Formula & Symmetry & System & Theory & Result \\
\hline
Cd2 Hg4 Se3 Te3 & Cm, No. 8 & - & r²SCAN & lattice parameter a 7.792 angstrom; b-axis lattice constant 13.51 angstrom; cell length c 7.796 angstrom \\
1T-SnSe2 & P-3m1, No. 164 & Bi replacing Se (BiSe), on 1 of 18 sublattice sites & r²SCAN+D3(BJ) & lattice parameter a 3.840 angstrom; cell length c 6.234 angstrom; average distance from the dopant site to its 3 nearest neighbors 3.005 angstrom; lattice volume change on a per-atom basis 0.984 % \\
AgNCO & P21/m & Ta substituting for Ag, 1 in 8 & r²SCAN+D3(BJ) & lattice parameter a 3.194 angstrom; b-axis lattice constant 6.170 angstrom; cell length c 6.164 angstrom; average distance from the dopant site to its 2 nearest neighbors 2.004 angstrom; lattice volume change on a per-atom basis 6.319 % \\
Ge1 Mo1 Ru1 & P-6m2, No. 187 & - & r²SCAN & lattice parameter a 4.230 angstrom; cell length c 2.805 angstrom; calculated density 10.30 g/cm^3; average nearest-neighbor distance ⟨dNN⟩ 2.563 angstrom; separation of the closest pair of atoms 2.442 angstrom \\